Computed values

With MACE-MPA-0 (machine-learned potential), we obtain for YAuSn (space group P63mc) a ΔE_f of -0.8 eV per atom.
Calculations on a (10-10) slab of RhCo (space group R-3m) (t_film = 5.3 Å) with PBE yield a mean nearest-neighbor separation of 2.497 Å, a height difference between the highest and lowest nuclei in the film of 4.491 Å and a shortest interatomic distance d_min of 2.432 Å.
Calculations on Ga substituting for Al (site 1 of 2) in ScInAl2S6 (space group R3) (on 1 of 8 sublattice sites) with PBEsol yield a substitution energy E_sub of 1.3 eV.
With LAK, we obtain for a (001) slab of elemental silicon (slab thickness 9.6 Å, H-passivated) (remark: doubtful: it includes the strain energy of another functional's geometry) an E_surf with the bulk solid and H2 molecules as reference states of 0.363 J/m^2.
With GFN1-xTB (tight binding), we obtain for SnSi3 (space group P3m1) a Hill-averaged shear modulus G_H of 30.27 GPa, a Young's modulus E in the Hill approximation of 79.89 GPa, an elastic modulus C11 of 115.0 GPa, an elastic modulus C12 of 48.74 GPa, an elastic modulus C13 of 47.11 GPa and an elastic modulus C33 of 152.6 GPa.
Calculations on Ga substituting for Ge in cadmium metagermanate (space group R-3c) (on 1 of 8 sublattice sites) with LAK (remark: doubtful: it includes the strain energy of another functional's geometry) yield a substitution energy E_sub of 0.8 eV.
Calculations on a (001) slab of zirconium titanate (space group P21) (t_film = 10.1 Å) with MACE-MPA-0 (machine-learned potential) yield a surface energy σ of 2.1 J/m^2.
With PBE, we obtain for In4GaP5 (space group R3m) a compression modulus of 62 GPa.